Calculated properties

At the PET-OMat-S (machine-learned potential) level, LaCuTe (P4/nmm) (remark: without LO-TO splitting) shows a highest zone-center phonon of 142 cm-1.
At the r2SCAN meta-GGA level, Ba2Ag3Ga (Pmm2) (remark: without LO-TO splitting) shows a highest zone-center phonon of 158 cm-1.
At the DFT (PBEsol) level, cubic Laves phase LaIr2 (same cell size and shape as NdIr2) (remark: without LO-TO splitting) shows a highest zone-center phonon of 225 cm-1.
According to r2SCAN meta-GGA, BaAl2Te4 (Cccm) (remark: without LO-TO splitting) has a highest zone-center phonon of 359 cm-1.